First-principles data

trigonal Hf$_{5}$ZrC$_{3}$N$_{3}$ (P3m1), neutral H in an interstitial position, 36-atom supercell, referenced to the pure elements / DFT-r2SCAN / formation energy: 1.27 eV
Hf2CrN3 (Immm), neutral B interstitial, 30-atom cell, from the pure elements / SOGGA11 (remark: doubtful: it includes the strain energy of another functional's geometry) / formation energy: 4.10 eV